We ran r²SCAN on EuHfN2 in R-3m and found that its largest local moment is 6.49 μ_B, its net magnetization is 0.00 T, its abs(P(E_F)) is 0.0 % and its min(E_non-FM) − E_FM is -20 meV per magnetic atom. When Si: silicon with 2 C and 1 O added, and 1 Si removed, structure e55f40 is calculated with r²SCAN, the net change in energy since the start is -0.62 eV. We ran VASP (PBEsol) on zinc-doped GaSb with a dopant concentration of 10^18.5 cm⁻³, grown at 700 °C and anion share 0.85 and found that its log10 p (cm^-3) is 19.30, its thermal ionisation energy of the acceptor is 0.0105 eV and its dopant chemical potential relative to saturation is -0.976 eV. When Sr2MnFeO6 in Fm-3m is calculated with r²SCAN, the largest local moment is 3.12 μ_B, the net magnetization is 0.73 T, the abs(P(E_F)) is 88 % and the min(E_non-FM) − E_FM is 8 meV per magnetic atom. When CaZrNb2N4 in R-3m is calculated with GGA-PBE, the crystal density is 6.55 g/cc, the energy relative to competing phases is 51 meV atom⁻¹, the cohesive energy per atom is 6.67 eV per atom and the DOS at the Fermi level is 0.36 per eV per atom. We ran our DFT code (PBEsol) on GaN: GaN with 2 C added and 1 N removed, structure f064a1 and found that its net change in energy since the start is -0.49 eV. When an YZrSb(001) slab in I4/mmm is calculated with r²SCAN, the ΔE‡_diss from H2(g) (r²SCAN) is 0.46 eV, the DFT-r2SCAN reaction barrier for H2 dissociation from the adsorbed molecular precursor is 0.59 eV, the transition-state (TS) energy for H2 splitting at the r2SCAN level is 0.46 eV, the E_ad (intact H2, r2SCAN) is -0.13 eV and the r2SCAN dissociative adsorption energy of H2 (adjacent fragments) is -0.25 eV. When GaI (gallium monoiodide) in Cmcm is calculated with HSE06+D3, the theoretical direct band gap is 1.74 eV, the crystal density is 5.55 g/cc and the energy relative to competing phases is 45 meV atom⁻¹. We ran r²SCAN on Rb2Zn2O3 in P21/c and found that its E_f is -1.5 eV per atom. We ran VASP (PBEsol) on sodium-doped SnS with a dopant concentration of 10^18.4 cm⁻³, grown at 375 °C and anion share 1 (remark: an upper limit) and found that its log₁₀(compensating charge density/cm⁻³) is 12. When ScOF (scandium oxyfluoride) in Pca21 is calculated with r²SCAN, the crystal density is 3.95 g/cc and the cohesive energy per atom is 6.64 eV per atom. When Cs2NaAgH4 in I-4 is calculated with r²SCAN, the static relative permittivity ε_r screening a point charge is 13.2.